Computed values

Compound  System  Theory  Remark  Result
gas-phase formation of BCl₂SiH₃ and SiH₃Cl from BCl₃ and Si₂H₆ by silylation  -  transition-state theory with Eckart tunneling on PBE0-D3(BJ)//ωB97X-D3(BJ)  not checked against measurements  log10 of the high-pressure-limit rate constant (cm³ molecule⁻¹ s⁻¹) at 100 °C -34.7; log10 of the high-pressure-limit rate constant (cm³ molecule⁻¹ s⁻¹) at 200 °C -30.4; log10 of the high-pressure-limit rate constant (cm³ molecule⁻¹ s⁻¹) at 300 °C -27.6; log10 of the high-pressure-limit rate constant (cm³ molecule⁻¹ s⁻¹) at 400 °C -25.6
TiN(001)/monoclinic HfO₂(010)/TiN(001) capacitor with excess oxygen (3.7 atoms/nm²)  Ti atom (bonded to 5 N at 1.94 to 2.15 Å; 2.3 Å from the defect's centre; in the electrode's outer plane) at an O vacancy (2.0 Å into the monoclinic HfO2(010) from the electrode's outer plane) in a stack  LAK ΔSCF on r2SCAN geometries  atoms' shifts narrowly missed their lab check; one small model of the interface; a lower structure may be missing  XPS binding-energy shift of Ti 2p from the same atom's defect-free value -0.62 eV